DFT results

LaHfSbO6 (P312, trigonal), (11-20) facet, film 10.8 angstroms in thickness by TM -> electron affinity 3.8 eV